DFT results

compound, space group, case, theory, result
Nb2Mn3Ni, P63/mmc, "(0001) surface, ending in half a plane of Ni over Nb", DFT-r2SCAN, outer atoms move out from slab middle (Ni) -0.18 Å
GeP₂, Pbam, "(010) surface plane, P termination above P and P", r2SCAN+rVV10, outer atoms move out from slab middle (P) -0.06 Å